Compound  Space group  Case  Functional  Remark  Result
Cu1 Ge2 Pt1 Sr1  I-4m2  Bi-on-Ge substitution, 1 in 10  DFT-PBEsol  -  ΔE_sub 0.21 eV
Ge1 I4 K1 Rb1  Cmcm  -  PET-MAD-S 1.6+D3(BJ) (machine-learned potential)  -  E_form -1.30 eV/atom
Bi1 In2 Ni2  P3m1  -  DFT-r2SCAN  -  frequency of the lowest Γ-point optical mode (negative values denote imaginary frequencies) 30.43 1/cm
rubidium calcium trichloride  R3c  (11-20) slab, 7.5 Å film  PBEsol+D3  -  E_vac − E_CBM 1.48 eV
Al3 Ga1 Sb4  I-42m  Ge-on-Al substitution (site 1 of 3), 1 in 12  rev-vdW-DF2  -  theoretical largest spacing between adjacent energy levels near the Fermi level 0.293 eV; theoretical electronic gap between occupied and empty levels 0.000 eV
Cs1 K1 O2  C2/c  Ca-on-K substitution, 1 in 8  DFT-PBEsol  -  total magnetic moment per cell 1 Bohr magnetons; largest local spin magnetic moment μ_spin 0.038 Bohr magnetons
Nb1 Ta1 W6  P4/mmm  neutral Nb vacancy defect, 32-atom cell, from the pure elements  MACE-MPA-0 (machine-learned potential)  -  E_form 4.15 eV
Nb2Ni  I4/mcm  -  DFT-PBEsol  -  elastic modulus C33 332.6 GPa; elastic modulus C44 67.59 GPa; Voigt-Reuss-Hill Poisson ratio ν_VRH 0.358; longitudinal wave speed cL in a polycrystal 5.768 km/s; polycrystalline transverse sound velocity 2.714 km/s; Debye temperature (elastic) 366.8 K
Ge2 Pd3 Pt3 Si1  P3  neutral Pt vacancy defect, 27-atom cell, from the pure elements  DFT-r2SCAN  doubtful: it includes the strain energy of another functional's geometry  E_form 0.97 eV
Cu1 La1 Pd1 Zn1  R3m  neutral Cu-on-Pd antisite, 32-atom cell  DFT-PBEsol  -  D(E) averaged from about 0.4 eV below to about 0.4 eV above EF 0.607 states/eV per atom
strontium zirconium selenide  Pnma  (010) slab, 7.9 Å film  r2SCAN+D3(BJ)  -  E_vac − E_CBM 3.90 eV
SrMn2F6  P-31m  (10-11) surface, 10.5 Å film  DFT-PBEsol  -  E_vac − E_CBM 2.63 eV
Cu2 In1 Pd3  Cmmm  (010) slab, 12.3 Å film  DFT-PBEsol  -  E_surf 1.41 J m-2
Zr2NiCu  P21/m  (010) surface, 6.2 Å film  DFT-HSE06  -  theoretical Eg 0.00 eV
Ge7 S2 Te5  Cm  Bi-on-Te substitution (site 3 of 5), 1 in 15  DFT-r2SCAN  -  ΔE_sub 1.01 eV
In1 Ni4 Sn6  I-42m  (001) slab, 14.1 Å film  DFT-PBEsol  -  work function Φ 4.51 eV
B-divanadium pentoxide  -  Hf-on-vanadium substitution, 25% Hf  DFT-r2SCAN  -  a 12.58 Å; b 4.732 Å; lattice constant c 5.462 Å; ⟨dNN⟩ (dopant site, 3-fold coordination) 2.041 Å; ΔV_atom/V_atom 11.34 %
Cu2HgSnS4  I-42m  -  DFT-HSE06  doubtful: it includes the strain energy of another functional's geometry  E_form -0.39 eV/atom
Al1 As4 In7 P4  Pm  -  DFT-HSE06  -  theoretical largest spacing between adjacent energy levels near the Fermi level 1.036 eV; theoretical electronic gap between occupied and empty levels 1.036 eV
Au9 La1 Zn3  P-1  neutral Au self-interstitial, 26-atom cell  DFT-r2SCAN  -  D(E) averaged from about 0.4 eV below to about 0.4 eV above EF 0.319 states/eV per atom
Ag2 S6 Sb1 V3  P-62m  neutral Sb-on-Ag antisite, 36-atom cell, from the pure elements  optB88-vdW  doubtful: it includes the strain energy of another functional's geometry  E_form -0.34 eV
Al2 N1 P1  P3m1  -  HISS  -  theoretical largest spacing between adjacent energy levels near the Fermi level 1.126 eV; theoretical electronic gap between occupied and empty levels 1.126 eV
Ge6 Se5 Sn1 Te2  Imm2  -  DFT-PBEsol  -  E_form -0.20 eV/atom
Al1 In4 P4 Sb1  I-4m2  -  DFT-PBEsol  -  Debye temperature (elastic) 284.7 K